Simulation summary

* PtGaAlO5 (space group Pnnm): r²SCAN magnetic moment per atom 0.00 μ_B/atom
* CuMgOF2 (space group P2/m): r²SCAN magnetic moment per atom 0.00 μ_B/atom
* Cu3SF (space group P-1): r²SCAN+rVV10 magnetic moment per atom 0.00 μ_B/atom
* Th2HfTaSb2 (space group Immm): r²SCAN magnetic moment per atom 0.00 μ_B/atom
* Ba2LuO3(O2) (space group P21/c): r²SCAN magnetic moment per atom 0.00 μ_B/atom
* IrSF (space group Pnma): r²SCAN+rVV10 magnetic moment per atom 0.00 μ_B/atom
* Sr3SnO4 (space group Pca21): r²SCAN magnetic moment per atom 0.00 μ_B/atom
* CaLaMnC2 (space group Pnma): r²SCAN (remark: the magnetic order is undecided) magnetic moment per atom 0.00 μ_B/atom
* BaRh2Ge2As4 (space group P1): r²SCAN magnetic moment per atom 0.00 μ_B/atom
* Mn2Fe3Ge (space group P63/mmc): r²SCAN (remark: the magnetic order is undecided) magnetic moment per atom 2.40 μ_B/atom
* SrMo2O4 (space group I41/amd): r²SCAN+U magnetic moment per atom 0.00 μ_B/atom
* Cd4BeO5 (space group Pca21): r²SCAN magnetic moment per atom 0.00 μ_B/atom